compound  case  theory  remark  result
cubic diamond (carbon)  interstitial Mg (Mg_i), with 1 × 10²⁰ cm⁻³ of charge-neutral defects  HSE06 (partly with r2SCAN force constants) + T-matrix and Boltzmann transport  the same calculation in r2SCAN missed its lab check; from a small supercell, whose images affect the defect strongly  average rate of phonon scattering by defects at 4 THz 1.3 ns⁻¹; average rate of phonon scattering by defects at 6 THz 12 ns⁻¹; average rate of phonon scattering by defects at 8 THz 160 ns⁻¹; average rate of phonon scattering by defects at 12 THz 220 ns⁻¹; average rate of phonon scattering by defects at 16 THz 200 ns⁻¹; average rate of phonon scattering by defects at 24 THz 200 ns⁻¹
the reaction CH2CHCH2* + O* → CH2CCH2* + OH* on Mo(111)  -  harmonic transition-state theory on RPBE//rev-vdW-DF2  -  log10(k_f/s⁻¹) at 200 °C, per site at unit coverages 1.4; log10(k_f/s⁻¹) at 300 °C, per site at unit coverages 3.3; log10(k_f/s⁻¹) at 400 °C, per site at unit coverages 4.8; log10 of the site-normalized backward rate constant in s⁻¹ at unit coverages, 300 °C 6.2
a-Ga-Zn-O (cation ratio Ga:Zn = 5:1)  O atom (bonded to 3 Ga; 2.85 Å from the defect) at an O vacancy holding two H (charge 0; as two H on metals; the missing O was bonded to 3 Ga; nearest metals Ga at 1.6 Å, Ga at 2.0 Å, Ga at 2.1 Å, Ga at 3.5 Å and Ga at 3.5 Å)  HSE06 on r2SCAN geometries  such values missed their lab check; a learned potential made the glass  NQCC C_Q for ¹⁷O 5.47 MHz
single interstitial La atom in a-LaAlO3  net charge +3, mean of the cells  r2SCAN+rVV10 on r2SCAN geometries  not checked against measurements; a learned potential made the glass  barrier for 10 Å migration out of its deepest site 4.11 eV
an O vacancy holding one H in amorphous InGaZnO4 of low density (5.24 g/cm³)  charge +1, with H bonded to In at 1.80 Å, Zn at 2.17 Å, and 2.65 Å from the nearest O  r²SCAN  a learned potential made the glass; this method's wavenumbers just missed their lab check  highest-frequency H vibrational mode (harmonic) 1466 1/cm; Bader net charge on hydrogen -0.42 e
nitrogen at the coincidence-lattice interface of iridium (111) with the tantalum-terminated (0001) face of WC-type TaN  ground-state solute site, one solute per 1.02 nm² of interface, lattice-matched at 16:13 surface cells with a 13.9° twist, TaN strained by 2.7% and 2.7%  r²SCAN  an idealized interface, with no sites tried inside the TaN  smallest N-Ta spacing around the N solute 2.05 Å; smallest N-Ir spacing around the N solute 2.37 Å; nearest N neighbor distance of the N solute 2.81 Å; Bader charge of the N solute -1.40 e; Voronoi atomic volume of segregated N 11.0 Å3
interstitial H in amorphous In-Ga-Zn oxide (In:Ga:Zn = 2:3:1)  mean over sites  DD-PBE0  a learned potential made the glass; not checked against measurements; only 13 of 32 sites gave a value; in r2SCAN it would probably ionise first at some sites; a larger cell would probably lower r2SCAN's barrier at some sites  lowest single-hop barrier from metal-bound H to hydroxyl, charge state -1 1.19 eV
amorphous Si3N4 surface with 4.3 NH2 nm⁻² and 4.3 NH nm⁻²  (1,3-cyclohexadiene)(p-cymene)ruthenium adsorbed on a full inhibitor layer of acetylacetone (enol) (bound by Hacac + NH2* → C5H7O2* + NH3; 3.4 per nm²), less one molecule per cell,, cell footprint 1.16 nm², gas pressure set to 10 Pa  transition-state theory on rev-vdW-DF2//r2SCAN+rVV10  not checked against measurements; crowded by its periodic images; one patch of a glass that a learned potential made; the slab has a lower form; with estimated vibrations  lg θ_eq for molecular adsorption at 250 °C, with no reactions considered -8.8